Calculated properties

We ran HSE06 on r²SCAN geometries on a Zn atom (bonded to 4 O; 3.98 Å from the defect) at an O vacancy (charge +2; the missing O was bonded to 4 Zn; nearest metals Zn at 2.3 Å, Zn at 2.7 Å, Zn at 2.8 Å, Zn at 3.4 Å and Zn at 3.7 Å) in amorphous GaZnO_x (Ga/Zn = 1/5) (remark: such values missed their lab check; a learned potential made the glass) and found that its ⁶⁷Zn quadrupole coupling constant (C_Q) is 29.1 MHz.

When the reaction of [Cu(H2O)4]⁺ with HS⁻ in water yielding dissolved [Cu(HS)(H2O)] plus 3 H2O (ligand, in any protonation state: sulfide) is calculated with LC-ωPBE-D3(BJ)/SMD//B3LYP-D4 with no outer waters (remark: the same calculation in ωB97M-V/SMD missed its lab check; the method's mean absolute error on like measurements is 8.8 log units), the log10 of the complex formation constant at 25 °C is 21.9.

We ran ωB97M-V//r²SCAN+rVV10 on the reaction [C5H7O2]* + Hf(OtBu)4 → OtBu* + [C5H7O2]Hf(OtBu)3* (Hf(OtBu)4 = tetrakis(tert-butoxo)hafnium) at a full inhibitor layer of acetylacetone (enol) (bound by Hacac + OH* → C5H7O2* + H2O; 3.3 per nm²) on a-HfO2 with a surface OH coverage of 6.7 per nm² (1.19 nm² cell) (remark: not checked against measurements; a product has no bond to the surface, and might desorb; one patch of a glass that a learned potential made) and found that its adsorbed-product state energy with respect to the isolated reactants is -0.94 eV.

When a surface Al atom (bonded to 2 Ni and Al, and to 2 F and Cl of the adsorbate; 1.5 Å above the adsorbate-free surface's top heavy atom) beside reacted ClF3 (split into Cl (on Al and Ni) and 3 × F (on Al)) on bare, unpassivated (110) NiAl (coverage 1.08 per nm²) is calculated with r²SCAN+rVV10 (remark: other products may be lower), the d_min(Al–Ni) is 2.37 Å, the longest Al–Ni bond length is 2.74 Å, the Al–Al bond length is 2.90 Å, the shortest surface–adsorbate Al–F distance is 1.65 Å, the distance from Al to its farthest bonded F neighbour in the adsorbate is 1.85 Å and the Al–Cl bond length to the adsorbate is 2.34 Å.